Simulation summary

Compound	System	Functional	Change of the net moment by a vacancy [μB]
pyrochlore Tl2Ru2O7	neutral oxygen vacancy	r2SCAN meta-GGA	0.00